Q: What does ωB97M-V//ωB97X-D3(BJ) give for gaseous CuCp(N2) (name: (cyclopentadienyl)(dinitrogen)copper) (remark: the ion is at best metastable)?
A: The N 2p share of the extra electron's orbital in the relaxed anion is 84 %, the Cu 4s share of the extra electron's orbital in the relaxed anion is 7 %, the share of the extra electron's orbital in the relaxed anion that lies outside the free atoms' occupied shells is 6 % and the root-mean-square radius of the extra electron's orbital in the relaxed anion is 1.7 Å.

Task: estimate the ωB97M-V//ωB97X-D3(BJ) result for gaseous Cu(NMe2)2 (name: bis(dimethylamido)copper).
Answer: N 2p share of the extra electron's orbital in the relaxed anion 60 %, Cu 3d share of the extra electron's orbital in the relaxed anion 22 %, H 1s share of the extra electron's orbital in the relaxed anion 15 % and root-mean-square radius of the extra electron's orbital in the relaxed anion 1.7 Å

Q: What does ωB97M-V//ωB97X-D3(BJ) give for gaseous GeCl2(NEtMe) (name: dichloro(ethylmethylamido)germanium)?
A: The N 2p share of the extra electron's orbital in the relaxed anion is 66 %, the H 1s share of the extra electron's orbital in the relaxed anion is 11 %, the Cl 3p share of the extra electron's orbital in the relaxed anion is 7 %, the C 2p share of the extra electron's orbital in the relaxed anion is 6 %, the Ge 4p share of the extra electron's orbital in the relaxed anion is 6 % and the root-mean-square radius of the extra electron's orbital in the relaxed anion is 1.8 Å.

Task: estimate the ωB97M-V//ωB97X-D3(BJ) result for gaseous AlMe3(NCMe) (name: (acetonitrile)trimethylaluminium).
Answer: N 2p share of the extra electron's orbital in the relaxed anion 36 %, C 2p share of the extra electron's orbital in the relaxed anion 36 %, C 2s share of the extra electron's orbital in the relaxed anion 12 %, H 1s share of the extra electron's orbital in the relaxed anion 5 %, share of the extra electron's orbital in the relaxed anion that lies outside the free atoms' occupied shells 8 % and root-mean-square radius of the extra electron's orbital in the relaxed anion 1.9 Å

Task: estimate the ωB97M-V//ωB97X-D3(BJ) result for gaseous CF3CN (name: trifluoroacetonitrile).
Answer: N 2p share of the extra electron's orbital in the relaxed anion 48 %, C 2p share of the extra electron's orbital in the relaxed anion 26 %, C 2s share of the extra electron's orbital in the relaxed anion 13 %, share of the extra electron's orbital in the relaxed anion that lies outside the free atoms' occupied shells 10 % and root-mean-square radius of the extra electron's orbital in the relaxed anion 1.6 Å

Q: What does ωB97M-V//ωB97X-D3(BJ) give for gaseous MoCp(CO)2(NO) (name: dicarbonyl(cyclopentadienyl)(nitrosyl)molybdenum)?
A: The N 2p share of the extra electron's orbital in the relaxed anion is 38 %, the O 2p share of the extra electron's orbital in the relaxed anion is 29 %, the Mo 4d share of the extra electron's orbital in the relaxed anion is 15 %, the C 2p share of the extra electron's orbital in the relaxed anion is 14 % and the root-mean-square radius of the extra electron's orbital in the relaxed anion is 2.0 Å.

Task: estimate the ωB97M-V//ωB97X-D3(BJ) result for gaseous Ru(CO)2(N2) (name: dicarbonyl(dinitrogen)ruthenium).
Answer: N 2p share of the extra electron's orbital in the relaxed anion 26 %, Ru 4d share of the extra electron's orbital in the relaxed anion 25 %, C 2p share of the extra electron's orbital in the relaxed anion 15 %, C 2s share of the extra electron's orbital in the relaxed anion 9 %, Ru 5s share of the extra electron's orbital in the relaxed anion 7 % and O 2p share of the extra electron's orbital in the relaxed anion 6 %

Q: What does ωB97M-V//ωB97X-D3(BJ) give for gaseous iPr-amd (name: the neutral radical of the N,N'-diisopropylacetamidinato ligand)?
A: The N 2p share of the extra electron's orbital in the relaxed anion is 88 %, the C 2p share of the extra electron's orbital in the relaxed anion is 6 % and the root-mean-square radius of the extra electron's orbital in the relaxed anion is 1.8 Å.